Computed values

According to r2SCAN on HSE06 geometries, an oxygen–beryllium defect pair (O<sub>As</sub>–Be<sub>Ga</sub>) in ZB gallium monoarsenide (charge -1, spin 1/2, about Cs symmetry, nucleus: As with 4 Ga at 2.46 Å, 6.21 Å from the atom with the most spin, mean of 2 alike) (remark: this charge is never the stable one; the isotropic part lacks core polarization; in a test radical the isotropic part was over 25% off the all-electron value) has an A<sub>iso</sub>(⁷⁵As) of 61.3 MHz and an axial component T of the As-75 hyperfine tensor (A∥ = a<sub>iso</sub> + 2T) of 5.69 MHz.